Calculated properties

FePTe3 [C2/m]
functional: rev-vdW-DF2
ΔH_f: 0.0 eV atom⁻¹

SnSiGe2 [P-4m2]
functional: PW91
average DOS within approximately ±0.4 eV of the Fermi level: 0.059 states/eV per atom

TaSnSe4 [P2/m], sheet, 2-layer stack
functional: LDA (VWN)
calculated E_gap: 0.0 eV

IrCoAl2 [P4/mmm]
functional: PBEsol
lattice parameter along the a axis: 2.922 Å
cell length c: 5.792 Å